Simulation summary

## KMo(CO3)2 [R-3]
r2SCAN results
ΔH_f: -1.69 eV per atom

## GdH2Cl [R-3m]
r2SCAN+rVV10 results
mean atomic volume: 14.8 Å^3/atom

## Y2FeCrO6 [P21/c]
r2SCAN+U results
ΔH_f: -3.04 eV per atom

## potassium hexafluoroprotactinate(V) [Cmme]
r2SCAN+rVV10 results
crystallographic density D_x: 4.88 g cm⁻³
signed distance to the hull of all other phases (positive above): -39 meV atom⁻¹
E_coh: 5.55 eV per atom

## ScTc3C [Pm-3m]
r2SCAN results
mean atomic volume: 14.0 Å^3/atom

## KAuSe2 [Immm]
r2SCAN results
ΔH_f: -0.61 eV per atom

## Bi2Te [P-3m1]
HSE06 results
computed band gap: 0.00 eV

## TlYI4 [P-1]
r2SCAN results
magnetic moment: 0.00 μ_B/atom

## DyMg3 [Fm-3m]
PBE results
ΔH_f: -0.08 eV per atom

## Ba2PbWO6 [C2/m]
HSE06 results
computed smallest direct gap: 2.99 eV

## Y2GeI2 [R-3m]
r2SCAN+rVV10 results
mean atomic volume: 32.4 Å^3/atom

## K2PdI5 [P4/mcc]
r2SCAN+rVV10 results
ΔH_f: -0.91 eV per atom